DFT results

Formula, Space group, Case, Functional, Result
As6BGa4In, "P-4m2, #115", "substitutional lead on the indium site, 1 in 4", DFT (r2SCAN), unit cell dimension a 3.945 Å; lattice parameter c 17.12 Å; average of the 4 shortest interatomic distances from the doping site 2.716 Å; relative change in volume per atom 0.986 %
CaO2Zn, "Pnma, #62", "substitutional bismuth on the calcium site, 1 in 8", DFT (r2SCAN), unit cell dimension a 5.632 Å; b-axis length 3.220 Å; lattice parameter c 10.81 Å; average of the 7 shortest interatomic distances from the doping site 2.481 Å; relative change in volume per atom 3.076 %
Li3ScB2O6, P21/c, "Si substituting for B, 1 in 8", hybrid DFT (HSE06), unit cell dimension a 4.769 Å; b-axis length 5.998 Å; lattice parameter c 9.487 Å; average of the 3 shortest interatomic distances from the doping site 1.603 Å; relative change in volume per atom 2.140 %
YVO4, I41/amd, "Ge substituting for V, 1 in 6", DFT (r2SCAN), unit cell dimension a 7.130 Å; lattice parameter c 6.319 Å; average of the 4 shortest interatomic distances from the doping site 1.752 Å; relative change in volume per atom 0.348 %
Ge2IrRhSr, "F222, #22", -, DFT (r2SCAN), unit cell dimension a 5.934 Å; b-axis length 5.935 Å; lattice parameter c 10.85 Å; calculated density 9.183 g/cm^3; avg. NN distance r_NN 2.623 Å; mean interatomic distance between rhodium and its 4 nearest neighbouring atoms 2.455 Å
AlFeGa4, "I4/mcm, #140", "substitutional indium on the aluminum site, 1 in 4", DFT (PBEsol), unit cell dimension a 6.240 Å; lattice parameter c 9.662 Å; average of the 2 shortest interatomic distances from the doping site 2.508 Å; relative change in volume per atom 2.744 %
InSnZr2, "P4/mmm, #123", -, DFT (r2SCAN), unit cell dimension a 4.488 Å; lattice parameter c 4.379 Å
silver aluminate (AgAlO2), "P6_3/mmc, #194", "substitutional indium on the aluminum site, 1 in 8", DFT (r2SCAN), unit cell dimension a 2.934 Å; lattice parameter c 12.29 Å; average of the 6 shortest interatomic distances from the doping site 2.100 Å; relative change in volume per atom 4.205 %